Calculations on B2 PtAl with r2SCAN+SOC yield a DOS near E$_F$ (about ±0.4 eV) of 0.330 states/eV per atom. Calculations on a Ge substitutional on Nb (Ge$_{Nb}$) in L12 NbRu$_3$ (12.5% Ge doping) with HISS yield a DOS near E$_F$ (about ±0.4 eV) of 0.768 states/eV per atom. With r²SCAN, we obtain for neutral B at an interstitial site (B$_{i}$) in TaMo$_2$RuGe$_8$ in No. 6 (simulation box of 24 atoms) a DOS near E$_F$ (about ±0.4 eV) of 0.276 states/eV per atom. Calculations on a neutral In interstitial in La12Y3In in P4/mmm (32-atom cell) with GGA-PBEsol yield a DOS near E$_F$ (about ±0.4 eV) of 1.330 states/eV per atom. Calculations on BaSnZnSb$_2$ in No. 9 with optB88-vdW yield a DOS near E$_F$ (about ±0.4 eV) of 0.150 states/eV per atom. With r²SCAN, we obtain for a neutral Hf-on-Fe antisite in HfFeIn5 in Pmmm (28-atom cell) a DOS near E$_F$ (about ±0.4 eV) of 0.453 states/eV per atom, a DOS spin polarization near E$_F$ of -8.46 %, a net μ$_{spin}$ per cell of 2.361 Bohr magnetons and a largest on-site spin moment of 2.463 Bohr magnetons. With vdW-DF2, we obtain for Mo3ReS5Se3 in Cm a DOS near E$_F$ (about ±0.4 eV) of 0.269 states/eV per atom. Calculations on V7Ir in Im-3m with mBEEF (remark: doubtful: the cell isn't fully relaxed) yield a DOS near E$_F$ (about ±0.4 eV) of 1.161 states/eV per atom. With GGA-PBEsol, we obtain for neutral H at an interstitial site (H$_{i}$) in Sn$_3$Ge$_3$Si in No. 8 (simulation box of 42 atoms) a DOS near E$_F$ (about ±0.4 eV) of 0.155 states/eV per atom. With GGA-PBEsol, we obtain for LaZnAl in No. 44 (remark: doubtful: the average over energy may be far from the value at the Fermi level itself, and can even change the other way) a DOS near E$_F$ (about ±0.4 eV) of 0.610 states/eV per atom. With LDA, we obtain for ordered Cs$_{0.5}$K$_{0.5}$InPb in No. 99 (remark: doubtful) a DOS near E$_F$ (about ±0.4 eV) of 0.233 states/eV per atom. With r²SCAN, we obtain for a Ni substitutional on Si (Ni$_{Si}$) (4-fold site) in Pt$_2$Si$_3$ in No. 194 (1 out of 18) a DOS near E$_F$ (about ±0.4 eV) of 0.289 states/eV per atom. Calculations on a Pd substitutional on Al (Pd$_{Al}$) in CaF2-type platinum dialuminide (1 out of 16) with optPBE-vdW yield a DOS near E$_F$ (about ±0.4 eV) of 0.401 states/eV per atom. With HSE, we obtain for neutral B at an interstitial site (B$_{i}$) in Sc$_5$Ir$_6$Sn in No. 12 (simulation box of 24 atoms) a DOS near E$_F$ (about ±0.4 eV) of 0.224 states/eV per atom. Calculations on ZrRh2Cu in P4/mmm with r²SCAN yield a DOS near E$_F$ (about ±0.4 eV) of 0.786 states/eV per atom. Calculations on a Mn substitutional on Nb (Mn$_{Nb}$) in CuAu-type NbIr (1 out of 16) with TASK yield a DOS near E$_F$ (about ±0.4 eV) of 0.660 states/eV per atom. With GGA-PBEsol, we obtain for a neutral Pt-on-Fe antisite (Pt$_{Fe}$) (14-fold site) in FePtNi in No. 99 (simulation box of 24 atoms) a DOS near E$_F$ (about ±0.4 eV) of 1.275 states/eV per atom, a DOS spin polarization near E$_F$ of -32.85 %, a net μ$_{spin}$ per cell of 26.72 Bohr magnetons and a largest on-site spin moment of 2.771 Bohr magnetons. Calculations on a Zn substitutional on In (Zn$_{In}$) (site 4 of 4) in AuAgIn in No. 156 (1 out of 16) with GGA-PBEsol yield a DOS near E$_F$ (about ±0.4 eV) of 0.301 states/eV per atom. Calculations on a C substitutional on S (C$_{S}$) in Hf$_2$S (dihafnium sulfide) in No. 194 (1 out of 8) with LDA yield a DOS near E$_F$ (about ±0.4 eV) of 0.431 states/eV per atom. With GGA-PBEsol, we obtain for a neutral Ca-on-Ag antisite (Ca$_{Ag}$) in Ca$_4$Pt$_3$Ag in No. 166 (simulation box of 32 atoms) a DOS near E$_F$ (about ±0.4 eV) of 0.366 states/eV per atom. Calculations on a neutral Pt-on-vanadium antisite (Pt$_{V}$) (site 1 of 4) in V$_{15}$Pt in No. 221 (simulation box of 32 atoms) with GGA-PBEsol yield a DOS near E$_F$ (about ±0.4 eV) of 1.198 states/eV per atom. With r2SCAN+SOC, we obtain for a neutral Mo-site vacancy (V$_{Mo}$) in ordered NbW$_{0.5}$Mo$_{0.5}$ in No. 123 (simulation box of 32 atoms) a DOS near E$_F$ (about ±0.4 eV) of 0.713 states/eV per atom. Calculations on a neutral In-site vacancy (V$_{In}$) in SrAu$_4$ZnIn in No. 119 (simulation box of 28 atoms) with GGA-PBEsol yield a DOS near E$_F$ (about ±0.4 eV) of 0.314 states/eV per atom. Calculations on an In substitutional on Ag (In$_{Ag}$) in Ni$_3$AgCu$_4$ in No. 25 (1 out of 4) with GGA-PBEsol yield a DOS near E$_F$ (about ±0.4 eV) of 0.910 states/eV per atom, a net μ$_{spin}$ per cell of 0.000 Bohr magnetons and a largest on-site spin moment of 0.000 Bohr magnetons. Calculations on ordered Ta$_{0.5}$Nb$_{1.5}$Ru in No. 38 with LDA (remark: doubtful: the average over energy may be far from the value at the Fermi level itself, and can even change the other way) yield a DOS near E$_F$ (about ±0.4 eV) of 0.844 states/eV per atom. Calculations on TaW$_3$Se$_8$ in No. 25 with LDA yield a DOS near E$_F$ (about ±0.4 eV) of 0.290 states/eV per atom. With r²SCAN, we obtain for Pt$_5$Au in No. 123 a DOS near E$_F$ (about ±0.4 eV) of 1.250 states/eV per atom. With HSE, we obtain for Ca$_3$Cu$_2$Ni$_2$As$_4$ in No. 164 a DOS near E$_F$ (about ±0.4 eV) of 0.285 states/eV per atom. Calculations on α-molybdenum diboride in No. 191 with r²SCAN yield a DOS near E$_F$ (about ±0.4 eV) of 0.472 states/eV per atom. With GGA-PBEsol, we obtain for a neutral Al-on-Ag antisite (Al$_{Ag}$) in RuPtAgAl in No. 216 (simulation box of 32 atoms) a DOS near E$_F$ (about ±0.4 eV) of 0.773 states/eV per atom. With N12, we obtain for La$_3$PS$_2$ in No. 12 a DOS near E$_F$ (about ±0.4 eV) of 0.645 states/eV per atom. With SOGGA11, we obtain for CoNi$_5$PdSb in No. 24 a DOS near E$_F$ (about ±0.4 eV) of 1.246 states/eV per atom, a DOS spin polarization near E$_F$ of -52.66 % and a largest on-site spin moment of 1.837 Bohr magnetons.